Calculated properties

Calculations on Pb6SnTe7 [R-3m, rhombohedral] with GFN1-xTB (tight binding) yield a volume of 29.4 Å³/atom. With MACE-MPA-0+D3(BJ) (machine-learned potential), we obtain for In2SeS [Cm] (+1% uniaxial strain along [010]) a volume of 25.0 Å³/atom.